DFT results

Q: What does DFT (r2SCAN) give for Mn2Pd5As (Pbam)?
A: The Drude plasma frequency is 3.17 eV, the √⟨v_F²⟩ is 3.79 ×10⁵ m/s, the ρ<sub>0λ</sub> product is 20.1 ×10⁻¹⁶ Ω m², the lowest plasma frequency ω<sub>p</sub> is 2.69 eV, the ω<sub>p</sub>,max is 3.52 eV and the resistivity–mean free path product along the best axis is 16.5 ×10⁻¹⁶ Ω m².

Q: What does DFT (r2SCAN) give for alpha-NiS?
A: The per-atom electron population of the occupied Ni(3d) states is 8.5, the normalized first moment of the occupied Ni 3d projected density of states about the VBM is -2.61 eV, the per-atom electron population of the occupied S(3p) states is 4.8 and the normalized first moment of the occupied S 3p projected density of states about the VBM is -4.14 eV.

Task: estimate the DFT (r2SCAN) result for Rb<sub>3</sub>Ba<sub>2</sub>NpO<sub>6</sub> (C2/m, monoclinic).
Answer: m<sub>e</sub>* 10.00 mₑ

Q: What does DFT (r2SCAN) give for PdZnAl<sub>3</sub> (Cmce, orthorhombic)?
A: The nearest-neighbour Pd–Al distance is 2.48 angstrom and the nearest-neighbour Zn–Al distance is 2.69 angstrom.

Q: What does r²SCAN+rVV10 give for CsTcP (P4/nmm, tetragonal)?
A: The ΔH<sub>f</sub> is -0.47 eV atom⁻¹.

Q: What does r²SCAN+SOC give for K<sub>3</sub>Bi<sub>3</sub>SnO<sub>8</sub> (R-3m, rhombohedral)?
A: The spin-orbit-induced spin splitting in the valence band is 0.00 meV, the valence-band spin-splitting constant is 0.00 eV Å, the conduction-band spin splitting is 0.00 meV and the conduction-band spin-splitting constant α is 0.00 eV Å.

Q: What does r²SCAN+rVV10 give for Rb<sub>6</sub>AuBr<sub>2</sub>Cl<sub>3</sub> (C2/m, monoclinic)?
A: The nearest-neighbour Rb–Cl distance is 3.28 angstrom, the nearest-neighbour Rb–Br distance is 3.40 angstrom and the nearest-neighbour Rb–Au distance is 3.41 angstrom.

Task: estimate the DFT (r2SCAN) result for HfTiZn (P4/nmm, tetragonal).
Answer: ⟨q<sub>Bader</sub>⟩(Zn) -1.17 e